First-principles data

We ran r2SCAN+rVV10//rev-vdW-DF2 on the reaction CHCO* → CH* + CO* on Rh(111) (remark: not checked against measurements; the slab's lower magnetic state isn't used) and found that its reaction energy at infinite separation of the adsorbed species is -1.33 eV.
When SiClCH3(ads) → SiCH3(ads) + Cl(ads) on the Ni(111) surface is calculated with rev-vdW-DF2 (remark: not checked against measurements), the reaction energy at infinite separation of the adsorbed species is -0.50 eV.
When the reaction N-H* + HfCp2Me2 → N-Hf(C5H5)2Me* + CH4 (HfCp2Me2 = bis(cyclopentadienyl)dimethylhafnium) at a full inhibitor layer of acetic acid (bound by AcOH + NH2* → C2H3O2* + NH3; 4.3 per nm²) on amorphous Si<sub>3</sub>N<sub>4</sub> surface with 4.3 NH<sub>2</sub> nm⁻² and 4.3 NH nm⁻² (slab cell with a surface area of 1.16 nm²) is calculated with r2SCAN+rVV10 (remark: not checked against measurements; its edge-sharing tetrahedra may be unusually reactive; one patch of a glass that a learned potential made; the slab has a lower form), the ΔE<sub>rxn</sub> (separated reactants → adsorbed products) is 0.71 eV and the ΔE<sub>r</sub> for non-interacting reactants going to non-interacting products is -0.53 eV.
When the reaction Hf-O-H* + ZrCl4 → Hf-O-ZrCl3* + HCl (next cycle's ligand exchange; following O-H* + HfCl4 → O-HfCl3* + HCl and then O-HfCl3* + H2O → O-HfCl2(OH)* + HCl and then O-HfCl2(OH)* + H2O → O-HfCl(OH)2* + HCl and then O-HfCl(OH)2* + H2O → O-Hf(OH)3* + HCl; the grafted Hf is bonded to one O and one OH of the surface) on α-cristobalite SiO2(101) with 4.9 single silanols per nm² (1.63 nm² cell) is calculated with HSE06-D3(BJ)//r2SCAN+rVV10 (remark: not checked against measurements), the energy change on going from the separated reactants to the separated products is -0.59 eV, the best-site reaction energy including product desorption, from separated reactants to separated products (best of the sites found) is -0.75 eV, the reaction energy from separated reactants to adsorbed products, before desorption is -0.82 eV and the desorption energy of the gas-phase product is 0.23 eV.
When the dissociation step *HCOOH → *HCO + *OH on the (0001) facet of Ru is calculated with optB88-vdW//rev-vdW-DF2 (remark: not checked against measurements), the reaction energy at infinite separation of the adsorbed species is -0.46 eV.
We ran rev-vdW-DF2//r2SCAN+rVV10 on the etch step *IrF3 + *F → IrF4(g) (the Ir is an adatom, and takes F from the terrace) on Ir(111) with a terrace F coverage of 8.8 nm⁻² (A = 1.02 nm² per surface cell) (remark: not checked against measurements; the open-shell product is less sure) and found that its ΔE<sub>rxn</sub> including desorption of the products is 2.82 eV, its desorption energy of the volatile product is 2.22 eV and its desorption energy of the gas-phase product from its most stable adsorbed configuration found is 2.28 eV.
We ran RPBE//rev-vdW-DF2 on AlI<sub>2</sub>* dissociation to AlI* + I* at the (111) surface of copper (remark: this method puts whole depositions too far uphill) and found that its reaction energy at infinite separation of the adsorbed species is -0.13 eV.
We ran rev-vdW-DF2 on SiClCH3(ads) → CH3(ads) + SiCl(ads) on Mo3Si(110) with Si termination (remark: not checked against measurements) and found that its reaction energy at infinite separation of the adsorbed species is 0.26 eV.
We ran HSE06-D3(BJ)//r2SCAN+rVV10 on the reaction AsH2* + H* → AsH* + H2(g) (elimination from an adsorbed fragment; the group's H leaves with the other site's H) at a threefold atom at the trench's edge and the dimer atom that it bears (Ga-AsH2 and As-H) on otherwise clean GaAs(001) with the β2(2×4) reconstruction (lateral cell area of 2.55 nm²) (remark: not checked against measurements; the path's product lies well above the lowest) and found that its overall reaction energy, products separated is 1.86 eV, its pre-desorption reaction energy (to adsorbed products) is 1.81 eV and its desorption energy of the gas-phase product is 0.05 eV.
We ran optB88-vdW//rev-vdW-DF2 on Ti(NH)I<sub>2</sub>* → Ti(NH)I* + I* on N/Ti-terminated TiN(100) (remark: this method puts whole depositions too far uphill) and found that its reaction energy at infinite separation of the adsorbed species is 0.79 eV.
We ran optB88-vdW//rev-vdW-DF2 on the reaction Mo(NH2)(OH)* → Mo(H2O)(NH)* on Mo/N-terminated β-Mo2N(001) (remark: this method puts whole depositions too far uphill; the program warned about an electronic state) and found that its reaction energy at infinite separation of the adsorbed species is 1.60 eV.
When the reaction Ru(tmm)(CO)3 → Ru(tmm)(CO)2* + CO* (Ru(tmm)(CO)3 = tricarbonyl(trimethylenemethane)ruthenium) at a full inhibitor layer of (dimethylamino)trimethylsilane (bound by SiMe3(NMe2) → SiC5H14N* + ½ H2; 2.0 per nm²), less one molecule per cell, on clean (110) surface of molybdenum (slab cell with a surface area of 1.54 nm²) is calculated with rev-vdW-DF2//r2SCAN+rVV10 (remark: not checked against measurements), the ΔE<sub>rxn</sub> (separated reactants → adsorbed products) is -4.63 eV.